Simulation summary

Crystal; Case; Functional; Remark; Result
protonolysis reaction ScBr3(g) + N2H4(g) → Sc(NH2NH)Br2(g) + HBr(g); -; collision-limit rate theory on PBE0-D3(BJ)//ωB97X-D3(BJ); "the same calculation in ωB97M-V missed its lab check on rates; no saddle was found, and the real rate may be far lower; the pair may be trapped as a complex; a second search found a slower path, over a saddle"; "log10 rate constant (upper bound, cm3 molecule-1 s-1, 100 °C, high-P limit) -12.8; log10 rate constant (upper bound, cm3 molecule-1 s-1, 200 °C, high-P limit) -12.1; log10 rate constant (upper bound, cm3 molecule-1 s-1, 300 °C, high-P limit) -11.6; log10 rate constant (upper bound, cm3 molecule-1 s-1, 400 °C, high-P limit) -11.2"
α-cristobalite SiO2(101) with 4.9 single silanols per nm²; etch step (*O)3SiF + HCl(g) + NH3(g) → (*O)2SiClF + *OH + NH3(g) (HCl breaking the Si-O back bond, with NH3 as the proton's relay), 1.63 nm² cell; r2SCAN+rVV10; "the saddle covers only a later part of the step; charges from the smooth valence density"; "net Bader charge on the O atom involved in the reaction at the transition state -1.53 e; net Bader charge on the Si atom involved in the reaction at the transition state 3.19 e; net Bader charge on the Cl atom involved in the reaction at the transition state -0.77 e; net Bader charge on the N atom involved in the reaction at the transition state -1.26 e"
clean NiAl(110); "C atom (bonded to 3 H and C; 3.7 Å above the adsorbate-free surface's top heavy atom) of intact adsorbed iPrOH, coverage = 1.08/nm2"; RPBE ΔSCF on r2SCAN+rVV10 geometries; "not checked against measurements; the hole is probably overscreened in this small cell"; core-level C 1s binding-energy shift (relative to C bonded to 3 H and C in gaseous iPrOH, after adding the adsorbate-free surface's work function) -0.54 eV
amorphous In-Ga-Zn oxide (In:Ga:Zn = 2:1:3); "Ga atom (bonded to 4 O; 3.40 Å from the defect) at interstitial H (charge +1; as a hydroxyl; nearest metals Zn at 2.5 Å, Zn at 2.5 Å, In at 2.7 Å, Zn at 2.7 Å and In at 3.0 Å)"; r²SCAN; "not checked against measurements; a learned potential made the glass; without the cell's charged background, about 0.2 eV higher per unit of positive charge; with the core hole its sign may differ"; "ΔE_B(Ga 1s, initial state) with respect to the pristine-film Ga average 0.33 eV; Ga 1s binding energy shift without final-state effects, relative to the same atom in the absence of the defect -0.01 eV"